Simulation summary

Within derived from HSE06, and from the study of a defect (r²SCAN+rVV10, against HSE06's band edges), the H_i defect in Pb2Ti3O8 (C2/m, monoclinic) is found to have a H⁺ formation energy at the hydrogen donor level of 1.48 eV.
Within derived from HSE06, and from the study of a defect (r²SCAN, against HSE06's band edges), the H_i defect in Sr2GeO4 (Pna2_1, orthorhombic) is found to have a H⁺ formation energy at the hydrogen donor level of 1.70 eV.